Simulation summary

a-In–Ga–Zn–O with cation ratio In:Ga:Zn = 1:1:2, In atom (bonded to 5 O at 2.03 to 2.45 Å), defect-free, quenched sample 6 by r²SCAN with semicore states (remark: such values missed their lab check, which had only other elements; a learned potential made the glass) → quadrupole coupling C_Q of ¹¹⁵In -269 MHz
low-density amorphous InGaZnO4 (4.75 g/cm³), In atom (neighbours O at 2.02, 2.12 and 2.14 Å; H at 1.75 Å; nearest metal Zn at 2.97 Å; 1.75 Å from the defect) at an O vacancy holding one H (charge +1; as H on metal; the missing O was bonded to 2 In and 1 Zn; nearest metals In at 2.1 Å, Zn at 2.5 Å, In at 2.6 Å, Zn at 2.9 Å and Zn at 3.7 Å) by LAK on r²SCAN geometries (remark: such values missed their lab check, which had only other elements; a learned potential made the glass) → quadrupole coupling C_Q of ¹¹⁵In -394 MHz, field-gradient asymmetry η 0.36
a-In2O3, In atom (bonded to 6 O; 3.49 Å from the defect) at an O vacancy holding two H (charge 0; as two H on metals; the missing O was bonded to 4 In; nearest metals In at 2.0 Å, In at 2.2 Å, In at 2.3 Å, In at 2.6 Å and In at 3.7 Å) by HSE06 on r²SCAN geometries (remark: such values missed their lab check, which had only other elements; a learned potential made the glass) → quadrupole coupling C_Q of ¹¹⁵In -190 MHz
amorphous In-Ga-Zn oxide (In:Ga:Zn = 3:1:1), In atom (bonded to 6 O at 2.06 to 2.31 Å), defect-free, quenched sample 2 by HSE06 on r²SCAN geometries (remark: such values missed their lab check, which had only other elements; a learned potential made the glass) → quadrupole coupling C_Q of ¹¹⁵In 87 MHz
indium gallium oxide (amorphous, 1 In per 1 Ga), In atom (bonded to 6 O at 2.10 to 2.31 Å), defect-free, quenched sample 2 by LAK on r²SCAN geometries (remark: such values missed their lab check, which had only other elements; a learned potential made the glass) → quadrupole coupling C_Q of ¹¹⁵In 206 MHz
a-In–Ga–Zn–O with cation ratio In:Ga:Zn = 2:1:2, In atom (bonded to 6 O and 1 H; to 6 O without the defect; 1.94 Å from the defect) at interstitial H (charge -1; as H on metal; nearest metals Ga at 1.7 Å, In at 1.9 Å, In at 3.0 Å, Ga at 3.0 Å and In at 3.2 Å) by DFT-r2SCAN (remark: such values missed their lab check, which had only other elements; a learned potential made the glass; usually not the lowest form at this charge) → quadrupole coupling C_Q of ¹¹⁵In 139 MHz, field-gradient asymmetry η 0.31
a-In–Ga–Zn–O with cation ratio In:Ga:Zn = 2:1:1, In atom (bonded to 5 O and 1 H; to 5 O without the defect; 2.13 Å from the defect) at interstitial H (charge -1; as H on metal; nearest metals In at 1.7 Å, In at 2.1 Å, Zn at 2.5 Å, In at 3.2 Å and In at 3.4 Å) by LAK on r²SCAN geometries (remark: such values missed their lab check, which had only other elements; a learned potential made the glass; usually not the lowest form at this charge; includes a lasting rearrangement of the glass) → quadrupole coupling C_Q of ¹¹⁵In 296 MHz
amorphous In-Ga-Zn oxide (In:Ga:Zn = 4:2:3), In atom (bonded to 4 O and 1 H; to 5 O without the defect; 2.32 Å from the defect) at interstitial H (charge -1; as H on metal; nearest metals In at 2.0 Å, In at 2.0 Å, In at 2.3 Å, Zn at 3.0 Å and Zn at 3.0 Å) by LAK on r²SCAN geometries (remark: such values missed their lab check, which had only other elements; a learned potential made the glass; usually not the lowest form at this charge; includes a lasting rearrangement of the glass) → quadrupole coupling C_Q of ¹¹⁵In 220 MHz
a-In–Ga–Zn–O with cation ratio In:Ga:Zn = 1:4:1, In atom (bonded to 5 O; to 6 O without the defect; 3.95 Å from the defect) at an O vacancy holding one H (charge +1; as H on metal; the missing O was bonded to 1 In and 2 Ga; nearest metals Zn at 2.0 Å, In at 2.3 Å, Ga at 2.7 Å, Ga at 3.1 Å and Ga at 3.4 Å) by LAK on r²SCAN geometries (remark: such values missed their lab check, which had only other elements; a learned potential made the glass; includes a lasting rearrangement of the glass) → quadrupole coupling C_Q of ¹¹⁵In -332 MHz
indium gallium oxide (amorphous, 3 In per 1 Ga), In atom (neighbours O at 2.17, 2.17, 2.23, 2.24, 2.27 and 2.62 Å; H at 2.00 Å; nearest metal In at 3.29 Å; 2.0 Å from the defect) at an O vacancy holding one H (charge +1; as H on metal; the missing O was bonded to 3 In; nearest metals In at 2.0 Å, In at 2.1 Å, In at 2.2 Å, In at 3.7 Å and In at 3.7 Å) by HSE06 on r²SCAN geometries (remark: such values missed their lab check, which had only other elements; a learned potential made the glass) → quadrupole coupling C_Q of ¹¹⁵In 127 MHz, field-gradient asymmetry η 0.78
amorphous In-Ga-Zn oxide (In:Ga:Zn = 1:3:2), In atom (bonded to 6 O; 2.98 Å from the defect) at an O vacancy holding two H (charge +2; as one H on metal and a hydroxyl; the missing O was bonded to 2 Ga and 1 Zn; nearest metals Ga at 1.9 Å, Ga at 2.0 Å, Zn at 2.9 Å, Ga at 3.3 Å and Ga at 3.3 Å) by LAK on r²SCAN geometries (remark: such values missed their lab check, which had only other elements; a learned potential made the glass) → quadrupole coupling C_Q of ¹¹⁵In 301 MHz
a-In–Ga–Zn–O with cation ratio In:Ga:Zn = 5:1:6, In atom (bonded to 6 O at 2.09 to 2.32 Å), defect-free, quenched sample 4 by LAK on r²SCAN geometries (remark: such values missed their lab check, which had only other elements; a learned potential made the glass; the sign means little, as η is near 1) → quadrupole coupling C_Q of ¹¹⁵In -90 MHz
amorphous In-Zn oxide (In:Zn = 1:3), In atom (bonded to 6 O; 2.81 Å from the defect) at interstitial H (charge +1; as a hydroxyl; nearest metals Zn at 2.1 Å, Zn at 2.4 Å, In at 2.6 Å, In at 2.7 Å and Zn at 2.7 Å) by HSE06 on r²SCAN geometries (remark: such values missed their lab check, which had only other elements; a learned potential made the glass; includes a lasting rearrangement of the glass) → quadrupole coupling C_Q of ¹¹⁵In -219 MHz
a-In–Ga–Zn–O with cation ratio In:Ga:Zn = 4:1:1, In atom (bonded to 6 O; 3.99 Å from the defect) at an O vacancy holding one H (charge +1; as H on metal; the missing O was bonded to 2 In and 1 Ga; nearest metals In at 2.0 Å, In at 2.2 Å, Ga at 2.9 Å, In at 3.3 Å and In at 3.9 Å) by LAK on r²SCAN geometries (remark: such values missed their lab check, which had only other elements; a learned potential made the glass; includes a lasting rearrangement of the glass) → quadrupole coupling C_Q of ¹¹⁵In 121 MHz
a-In–Ga–Zn–O with cation ratio In:Ga:Zn = 2:2:1, In atom (bonded to 6 O; 3.57 Å from the defect) at interstitial H (charge -1; as H on metal; nearest metals Zn at 1.6 Å, In at 2.0 Å, In at 3.3 Å, Ga at 3.4 Å and In at 3.6 Å) by LAK on r²SCAN geometries (remark: such values missed their lab check, which had only other elements; a learned potential made the glass; usually not the lowest form at this charge; includes a lasting rearrangement of the glass) → quadrupole coupling C_Q of ¹¹⁵In 153 MHz
indium zinc oxide (amorphous, 1 In per 5 Zn), In atom (bonded to 6 O at 2.14 to 2.47 Å), defect-free, quenched sample 1 by HSE06 on r²SCAN geometries (remark: such values missed their lab check, which had only other elements; a learned potential made the glass) → quadrupole coupling C_Q of ¹¹⁵In 187 MHz
a-In–Ga–Zn–O with cation ratio In:Ga:Zn = 10:1:1, In atom (bonded to 6 O; to 5 O without the defect; 3.98 Å from the defect) at interstitial H (charge -1; as H on metal; nearest metals In at 1.7 Å, In at 2.2 Å, Zn at 2.3 Å, Zn at 3.4 Å and In at 3.5 Å) by DFT-r2SCAN (remark: such values missed their lab check, which had only other elements; a learned potential made the glass; usually not the lowest form at this charge; includes a lasting rearrangement of the glass) → quadrupole coupling C_Q of ¹¹⁵In -311 MHz, field-gradient asymmetry η 0.85
indium gallium oxide (amorphous, 2 In per 1 Ga), In atom (bonded to 6 O; 2.58 Å from the defect) at interstitial H (charge -1; as a hydroxyl; nearest metals In at 2.4 Å, In at 2.6 Å, In at 2.7 Å, In at 2.8 Å and Ga at 3.1 Å) by LAK on r²SCAN geometries (remark: such values missed their lab check, which had only other elements; a learned potential made the glass; metals trap two of the electrons, and in HSE06 such forms are almost never as stable as charge +1) → quadrupole coupling C_Q of ¹¹⁵In 232 MHz
indium zinc oxide (amorphous, 1 In per 2 Zn), In atom (bonded to 6 O at 2.07 to 2.60 Å), defect-free, quenched sample 1 by LAK on r²SCAN geometries (remark: such values missed their lab check, which had only other elements; a learned potential made the glass) → quadrupole coupling C_Q of ¹¹⁵In 345 MHz
a-In–Ga–Zn–O with cation ratio In:Ga:Zn = 1:3:6, In atom (bonded to 4 O; to 5 O without the defect; 2.84 Å from the defect) at an O vacancy holding one H (charge +1; as H on metal; the missing O was bonded to 1 In, 1 Ga and 2 Zn; nearest metals Ga at 1.9 Å, Zn at 2.0 Å, Zn at 2.4 Å, In at 2.8 Å and Zn at 3.6 Å) by DFT-r2SCAN (remark: such values missed their lab check, which had only other elements; a learned potential made the glass) → quadrupole coupling C_Q of ¹¹⁵In 285 MHz, field-gradient asymmetry η 0.26
a-In–Ga–Zn–O with cation ratio In:Ga:Zn = 1:1:4, In atom (bonded to 5 O at 2.08 to 2.31 Å), defect-free, quenched sample 2 by DFT-r2SCAN (remark: such values missed their lab check, which had only other elements; a learned potential made the glass) → quadrupole coupling C_Q of ¹¹⁵In -211 MHz, field-gradient asymmetry η 0.85
a-In–Ga–Zn–O with cation ratio In:Ga:Zn = 3:1:2, In atom (bonded to 5 O at 2.08 to 2.16 Å), defect-free, quenched sample 7 by HSE06 on r²SCAN geometries (remark: such values missed their lab check, which had only other elements; a learned potential made the glass) → quadrupole coupling C_Q of ¹¹⁵In 214 MHz
indium zinc oxide (amorphous, 1 In per 1 Zn), In atom (bonded to 6 O at 2.11 to 2.40 Å), defect-free, quenched sample 1 by LAK on r²SCAN geometries (remark: such values missed their lab check, which had only other elements; a learned potential made the glass) → quadrupole coupling C_Q of ¹¹⁵In 177 MHz
a-In–Ga–Zn–O with cation ratio In:Ga:Zn = 5:1:3, In atom (bonded to 6 O at 2.09 to 2.47 Å), defect-free, quenched sample 2 by HSE06 on r²SCAN geometries (remark: such values missed their lab check, which had only other elements; a learned potential made the glass) → quadrupole coupling C_Q of ¹¹⁵In -187 MHz